Calculated properties

crystal  space group  case  theory  remark  result
C₆H₁₂MnN₈O₂  C2/c, No. 15  -  r²SCAN+rVV10  -  vibrational free energy (50 K) 197 meV/atom; vibrational free energy (100 K) 196 meV/atom; vibrational free energy (200 K) 188 meV/atom; vibrational free energy (298 K) 177 meV/atom; vibrational free energy (600 K) 121 meV/atom; vibrational free energy (1000 K) 8 meV/atom
Ag2ZnSiTe4  I-4  holes  r²SCAN with spin–orbit coupling  The undoped crystal's own electrons and holes change the coefficient by 10 μV/K or more up to 10¹⁸ per cm³ at 900 K, and the second set's often at heavier doping and lower temperature too. Those values hang on the gap, and on giving electrons and holes the same relaxation time. r2SCAN usually makes a gap too narrow. HSE06 gives these bands a gap of 1.38 eV  Seebeck coefficient at 900 K (doping 1e+18 per cm³) 597 μV/K; Seebeck coefficient at 900 K (doping 1e+19 per cm³) 428 μV/K; Seebeck coefficient at 900 K (doping 1e+20 per cm³) 244 μV/K; Seebeck coefficient at 900 K (doping 1e+21 per cm³) 103 μV/K
SrTiO3  P21/m  -  DFT-r2SCAN  -  band gap's slope at 300 K (by vibrations at a fixed lattice) -1.08 meV/K; band gap's zero point shift (by vibrations at a fixed lattice) -797 meV; band gap's shift at 300 K (by vibrations at a fixed lattice) -968 meV
CaGeB₂O₆  R-3, No. 148  -  DFT-r2SCAN  -  mean phonon frequency (Ca) 212 cm-1; mean phonon frequency (Ge) 283 cm-1; mean phonon frequency (B) 908 cm-1; mean phonon frequency (O) 538 cm-1